Calculated properties

At the PBEsol+DMFT level, TiSe2 (space group P63mc) shows a largest paramagnetic-state d-shell local moment at long times of 0.000 μ_B, a largest instantaneous d-shell magnetic moment of 1.467 μ_B and a quasiparticle mass enhancement 1/Z of 1.104.
According to PBEsol+DMFT, monoclinic CaFe2I6 (space group C2/m) (same cell size and shape as PbFe2I6) has a largest paramagnetic-state d-shell local moment at long times of 3.890 μ_B and a largest instantaneous d-shell magnetic moment of 3.905 μ_B.
At the PBEsol+DMFT level, cubic VW3 (space group Fm-3m) shows a largest paramagnetic-state d-shell local moment at long times of 0.089 μ_B, a largest instantaneous d-shell magnetic moment of 1.786 μ_B and a quasiparticle mass enhancement 1/Z of 1.064.
At the PBEsol+DMFT level, tetragonal Zr2TiAu (space group P4/mmm) shows a largest paramagnetic-state d-shell local moment at long times of 0.084 μ_B, a largest instantaneous d-shell magnetic moment of 1.641 μ_B and a quasiparticle mass enhancement 1/Z of 1.048.
According to PBEsol+DMFT, rhombohedral RhNiSi4 (space group R-3m) has a largest paramagnetic-state d-shell local moment at long times of 0.035 μ_B, a largest instantaneous d-shell magnetic moment of 1.115 μ_B and a quasiparticle mass enhancement 1/Z of 1.028.
According to PBEsol+DMFT, orthorhombic Ti2GaGe3 (space group Amm2) ((001) plane strained biaxially by +2.4%) has a largest paramagnetic-state d-shell local moment at long times of 0.101 μ_B, a largest instantaneous d-shell magnetic moment of 1.641 μ_B and a quasiparticle mass enhancement 1/Z of 1.137.
According to PBEsol+DMFT, cubic Nb3Au (space group Pm-3n) has a largest paramagnetic-state d-shell local moment at long times of 0.219 μ_B, a largest instantaneous d-shell magnetic moment of 1.758 μ_B and a quasiparticle mass enhancement 1/Z of 1.166.
According to PBEsol+DMFT, tetragonal SrRuP (space group P4/nmm) has a largest paramagnetic-state d-shell local moment at long times of 0.060 μ_B, a largest instantaneous d-shell magnetic moment of 1.420 μ_B and a quasiparticle mass enhancement 1/Z of 1.055.
At the PBEsol+DMFT level, BaNiGa2 (space group R-3m) shows a largest paramagnetic-state d-shell local moment at long times of 0.055 μ_B, a largest instantaneous d-shell magnetic moment of 0.968 μ_B and a quasiparticle mass enhancement 1/Z of 1.085.
At the PBEsol+DMFT level, Ti4Zn (space group I4/mmm) (-1.2% biaxial strain in the (100) plane) shows a largest paramagnetic-state d-shell local moment at long times of 0.241 μ_B, a largest instantaneous d-shell magnetic moment of 1.716 μ_B and a quasiparticle mass enhancement 1/Z of 1.224.
At the PBEsol+DMFT level, monoclinic TiZn2Ge (space group C2/m) shows a largest paramagnetic-state d-shell local moment at long times of 0.145 μ_B, a largest instantaneous d-shell magnetic moment of 1.702 μ_B and a quasiparticle mass enhancement 1/Z of 1.158.
According to PBEsol+DMFT, tetragonal Rh2Cu3 (space group I4/mmm) (16 GPa) has a largest paramagnetic-state d-shell local moment at long times of 0.231 μ_B, a largest instantaneous d-shell magnetic moment of 1.210 μ_B and a quasiparticle mass enhancement 1/Z of 1.268.
At the PBEsol+DMFT level, CuPtF6 (space group R-3) (-2% uniaxial strain along [0001]) shows a largest paramagnetic-state d-shell local moment at long times of 0.950 μ_B and a largest instantaneous d-shell magnetic moment of 0.985 μ_B.
According to PBEsol+DMFT, orthorhombic Mn2RuSi (space group Pmmm) has a largest paramagnetic-state d-shell local moment at long times of 2.711 μ_B and a largest instantaneous d-shell magnetic moment of 3.063 μ_B.
According to PBEsol+DMFT, MoTlOCl4 (space group C2) has a largest paramagnetic-state d-shell local moment at long times of 0.897 μ_B and a largest instantaneous d-shell magnetic moment of 1.717 μ_B.
At the PBEsol+DMFT level, Ru4NiRh3P4 (space group P-43m) shows a largest paramagnetic-state d-shell local moment at long times of 0.167 μ_B, a largest instantaneous d-shell magnetic moment of 1.484 μ_B and a quasiparticle mass enhancement 1/Z of 1.173.
At the PBEsol+DMFT level, rhombohedral NiSnF6 (space group R-3) shows a largest paramagnetic-state d-shell local moment at long times of 1.931 μ_B and a largest instantaneous d-shell magnetic moment of 1.948 μ_B.
According to PBEsol+DMFT, infinite-layer CaCuO2 (uniaxially strained by -1% along [100]) has a largest paramagnetic-state d-shell local moment at long times of 0.239 μ_B, a largest instantaneous d-shell magnetic moment of 0.793 μ_B and a quasiparticle mass enhancement 1/Z of 2.100.
According to PBEsol+DMFT, orthorhombic Zr2NbRuN4 (space group Pmm2) has a largest paramagnetic-state d-shell local moment at long times of 0.168 μ_B, a largest instantaneous d-shell magnetic moment of 1.558 μ_B and a quasiparticle mass enhancement 1/Z of 1.111.
At the PBEsol+DMFT level, cubic NbRu2In (space group Fm-3m) shows a largest paramagnetic-state d-shell local moment at long times of 0.080 μ_B and a largest instantaneous d-shell magnetic moment of 1.651 μ_B.
According to PBEsol+DMFT, Ca2ReNi2 (space group C2/m) has a largest paramagnetic-state d-shell local moment at long times of 0.087 μ_B, a largest instantaneous d-shell magnetic moment of 1.001 μ_B and a quasiparticle mass enhancement 1/Z of 1.171.
According to PBEsol+DMFT, trigonal HfTi3Ga2N2 (space group P3m1) has a largest paramagnetic-state d-shell local moment at long times of 0.081 μ_B, a largest instantaneous d-shell magnetic moment of 1.548 μ_B and a quasiparticle mass enhancement 1/Z of 1.144.
According to PBEsol+DMFT, rhombohedral Ca2Co3Au (space group R-3m) (+2% biaxial strain parallel to (10-10), zero out-of-plane strain) has a largest paramagnetic-state d-shell local moment at long times of 1.081 μ_B, a largest instantaneous d-shell magnetic moment of 1.640 μ_B and a quasiparticle mass enhancement 1/Z of 3.942.
At the PBEsol+DMFT level, orthorhombic La2Ni2Al (space group Immm) shows a largest paramagnetic-state d-shell local moment at long times of 0.066 μ_B, a largest instantaneous d-shell magnetic moment of 1.009 μ_B and a quasiparticle mass enhancement 1/Z of 1.163.
According to PBEsol+DMFT, Sc3Ni2Zn (space group P4/mmm) has a largest paramagnetic-state d-shell local moment at long times of 0.067 μ_B, a largest instantaneous d-shell magnetic moment of 1.014 μ_B and a quasiparticle mass enhancement 1/Z of 1.106.
According to PBEsol+DMFT, hexagonal ZrVB4 (space group P6/mmm) (1/1 SL) has a largest paramagnetic-state d-shell local moment at long times of 0.134 μ_B, a largest instantaneous d-shell magnetic moment of 1.777 μ_B and a quasiparticle mass enhancement 1/Z of 1.155.
At the PBEsol+DMFT level, rhombohedral ZrTiN2 (space group R-3m) shows a largest paramagnetic-state d-shell local moment at long times of 0.097 μ_B, a largest instantaneous d-shell magnetic moment of 1.416 μ_B and a quasiparticle mass enhancement 1/Z of 1.125.
According to PBEsol+DMFT, trigonal WRuN2 (space group P3m1) has a largest paramagnetic-state d-shell local moment at long times of 0.105 μ_B, a largest instantaneous d-shell magnetic moment of 1.570 μ_B and a quasiparticle mass enhancement 1/Z of 1.080.
At the PBEsol+DMFT level, rhombohedral Fe2AlGa3O8 (space group R-3m) (remark: not the ground state) shows a largest paramagnetic-state d-shell local moment at long times of 3.846 μ_B and a largest instantaneous d-shell magnetic moment of 3.866 μ_B.
At the PBEsol+DMFT level, tetragonal NbN (space group I41md) ((001) plane strained biaxially by -1.2%) shows a largest paramagnetic-state d-shell local moment at long times of 0.000 μ_B and a largest instantaneous d-shell magnetic moment of 1.570 μ_B.
According to PBEsol+DMFT, tetragonal NbRu3Si2 (space group P4/mmm) has a largest paramagnetic-state d-shell local moment at long times of 0.119 μ_B, a largest instantaneous d-shell magnetic moment of 1.712 μ_B and a quasiparticle mass enhancement 1/Z of 1.115.
At the PBEsol+DMFT level, cubic Fe7Pt (space group Im-3m) shows a largest paramagnetic-state d-shell local moment at long times of 2.274 μ_B and a largest instantaneous d-shell magnetic moment of 2.601 μ_B.